hexagonal HfRuP was studied in r2SCAN, where its hafnium phonon band centre equals 120 cm-1, its ruthenium phonon band centre equals 163 cm-1 and its phosphorus phonon band centre equals 323 cm-1.
Within r2SCAN+U, MnV4O12 (space group C2) is found to have a manganese phonon band centre of 311 cm-1, a vanadium phonon band centre of 392 cm-1 and an oxygen phonon band centre of 435 cm-1.
Ba3MnSb2O6 (space group P-3m1) was studied in r2SCAN+U, where its barium phonon band centre equals 96 cm-1, its manganese phonon band centre equals 190 cm-1, its antimony phonon band centre equals 152 cm-1 and its oxygen phonon band centre equals 317 cm-1.
Within r2SCAN, monoclinic Rb₂Se₂O₇ (space group C2/c) is found to have a rubidium phonon band centre of 78 cm-1, a selenium phonon band centre of 316 cm-1 and an oxygen phonon band centre of 423 cm-1.
monoclinic Ca₂(O₂)F₂ (space group C2/m) was studied in r2SCAN, where its calcium phonon band centre equals 232 cm-1, its oxygen phonon band centre equals 392 cm-1 and its fluorine phonon band centre equals 273 cm-1.
Within r2SCAN, AuGeSiP3 (space group Cm) is found to have a gold phonon band centre of 70 cm-1, a germanium phonon band centre of 185 cm-1, a silicon phonon band centre of 329 cm-1 and a phosphorus phonon band centre of 306 cm-1.
monoclinic InSbSe₄ (space group P2/m) was studied in r2SCAN+rVV10, where its indium phonon band centre equals 112 cm-1, its antimony phonon band centre equals 134 cm-1 and its selenium phonon band centre equals 135 cm-1.
CrGa4 (space group Im-3m) was studied in r2SCAN, where its chromium phonon band centre equals 317 cm-1 and its gallium phonon band centre equals 156 cm-1.
Within r2SCAN, L12 FePd₃ is found to have an iron phonon band centre of 160 cm-1 and a palladium phonon band centre of 144 cm-1.
Within r2SCAN+U, CaNiF6 (space group R-3) is found to have a calcium phonon band centre of 205 cm-1, a nickel phonon band centre of 402 cm-1 and a fluorine phonon band centre of 325 cm-1.
SbAsTeSe2 (space group R3m) was studied in r2SCAN+rVV10, where its antimony phonon band centre equals 94 cm-1, its arsenic phonon band centre equals 113 cm-1, its tellurium phonon band centre equals 97 cm-1 and its selenium phonon band centre equals 117 cm-1.
Within r2SCAN, monoclinic Na₅TaO₅ (space group C2/c) is found to have a sodium phonon band centre of 214 cm-1, a tantalum phonon band centre of 182 cm-1 and an oxygen phonon band centre of 409 cm-1.
HoAgTe2 (space group P-421m) was studied in r2SCAN+rVV10, where its silver phonon band centre equals 69 cm-1, its holmium phonon band centre equals 92 cm-1 and its tellurium phonon band centre equals 106 cm-1.
trigonal Li₁₄P₂O₃N₆ (space group P3̄) was studied in r2SCAN, where its lithium phonon band centre equals 447 cm-1, its phosphorus phonon band centre equals 553 cm-1, its oxygen phonon band centre equals 396 cm-1 and its nitrogen phonon band centre equals 567 cm-1.
Within r2SCAN, cubic InSi₂₃ (space group Pm3̄n) is found to have an indium phonon band centre of 62 cm-1 and a silicon phonon band centre of 318 cm-1.
Within r2SCAN+U, orthorhombic ZnNiF₄ (space group Cmmm) is found to have a zinc phonon band centre of 193 cm-1, a nickel phonon band centre of 235 cm-1 and a fluorine phonon band centre of 304 cm-1.
Within r2SCAN, orthorhombic Sr₂LaTaN₄ (space group Pmn2₁) is found to have a strontium phonon band centre of 144 cm-1, a lanthanum phonon band centre of 126 cm-1, a tantalum phonon band centre of 178 cm-1 and a nitrogen phonon band centre of 450 cm-1.
Within r2SCAN, LiAuS (space group Fddd) is found to have a lithium phonon band centre of 256 cm-1, a gold phonon band centre of 70 cm-1 and a sulfur phonon band centre of 256 cm-1.
Hg2GeSiP4 (space group I-4) was studied in r2SCAN, where its mercury phonon band centre equals 63 cm-1, its germanium phonon band centre equals 190 cm-1, its silicon phonon band centre equals 343 cm-1 and its phosphorus phonon band centre equals 299 cm-1.
orthorhombic ordered MgTe₀.₇₅S₀.₂₅ (space group Pmm2) was studied in r2SCAN+rVV10, where its magnesium phonon band centre equals 234 cm-1, its tellurium phonon band centre equals 95 cm-1 and its sulfur phonon band centre equals 218 cm-1.
Within r2SCAN, Sr2ScF7 (space group P21/c) is found to have a strontium phonon band centre of 142 cm-1, a scandium phonon band centre of 308 cm-1 and a fluorine phonon band centre of 277 cm-1.
monoclinic Au₃SnP₇ (space group P2₁/m) was studied in r2SCAN, where its average phonon frequency ⟨ω⟩ equals 233 cm-1, its Debye temperature from the mean phonon frequency equals 447 K, its max. phononic bandgap width equals 29 cm-1, its vibrational zero-point energy equals 43.4 meV/atom and its specific heat at constant volume at 298 K equals 0.259 J/g·K.
Within r2SCAN, orthorhombic BaUO₄ (space group Pbcm) is found to have a barium phonon band centre of 96 cm-1, a uranium phonon band centre of 162 cm-1 and an oxygen phonon band centre of 358 cm-1.
Within r2SCAN, anduoite (RuAs₂) is found to have a ruthenium phonon band centre of 209 cm-1 and an arsenic phonon band centre of 209 cm-1.
luzonite-type In₀.₂₅Ga₀.₇₅P (space group P4̄3m) was studied in r2SCAN, where its indium phonon band centre equals 132 cm-1, its gallium phonon band centre equals 174 cm-1 and its phosphorus phonon band centre equals 312 cm-1.
Within r2SCAN, hexagonal LaRu₃B₂ (space group P6/mmm) is found to have a lanthanum phonon band centre of 93 cm-1, a ruthenium phonon band centre of 167 cm-1 and a boron phonon band centre of 460 cm-1.
monoclinic Bi₂O₂Se (space group C2/c) was studied in r2SCAN+rVV10, where its bismuth phonon band centre equals 91 cm-1, its oxygen phonon band centre equals 337 cm-1 and its selenium phonon band centre equals 109 cm-1.
Within r2SCAN, orthorhombic Rb₃PO₄ (space group Pnma) is found to have a rubidium phonon band centre of 88 cm-1, a phosphorus phonon band centre of 620 cm-1 and an oxygen phonon band centre of 444 cm-1.
orthorhombic Rb₂Ni₃S₄ (space group Fmmm) was studied in r2SCAN, where its rubidium phonon band centre equals 72 cm-1, its nickel phonon band centre equals 207 cm-1 and its sulfur phonon band centre equals 261 cm-1.
monoclinic BaFe₂(P₂O₇)₂ (space group C2/c) was studied in r2SCAN+U, where its barium phonon band centre equals 82 cm-1, its iron phonon band centre equals 250 cm-1, its phosphorus phonon band centre equals 643 cm-1 and its oxygen phonon band centre equals 516 cm-1.
KAsF6 (space group R-3) was studied in r2SCAN, where its potassium phonon band centre equals 103 cm-1, its arsenic phonon band centre equals 350 cm-1 and its fluorine phonon band centre equals 347 cm-1.
Within r2SCAN+U, monoclinic Ag₂MgMnO₄ (space group P2/m) is found to have a silver phonon band centre of 126 cm-1, a magnesium phonon band centre of 351 cm-1, a manganese phonon band centre of 330 cm-1 and an oxygen phonon band centre of 468 cm-1.